Computed values

Formula; System; Method; Remark; Result
TiI4 + AlI3 → AlI4 + TiI3 reaction with all species adsorbed on Al-terminated Al3Ti(110); -; r2SCAN+rVV10//rev-vdW-DF2; "the same calculation in rev-vdW-DF2 missed its lab check; may include the slab's own magnetism; the program warned about an electronic state; close to its periodic image, so may depend on the cell's size; only an estimate, as no saddle converged; further bonds break past the saddle"; ΔE‡ from the separately adsorbed reactants 1.69 eV
a-InGaZnO4 (low density, 5.53 g/cc); "Ga atom (neighbours O at 1.84, 1.87 and 1.87 Å; H at 1.56 Å; nearest metal Zn at 3.14 Å; 1.56 Å from the defect) at an O vacancy holding one H (charge -1; as H on metal; the missing O was bonded to 1 In and 2 Ga; nearest metals Ga at 1.6 Å, In at 2.3 Å, Ga at 2.6 Å, Zn at 3.5 Å and Ga at 3.5 Å)"; HSE06 ΔSCF on r2SCAN geometries; "not checked against measurements; a learned potential made the glass; metals trap two of the electrons, and in HSE06 such forms are almost never as stable as charge +1; includes a lasting rearrangement of the glass; without the cell's charged background, about 0.2 eV higher per unit of positive charge"; Ga 2p binding energy relative to the average for gallium in the defect-free film 0.03 eV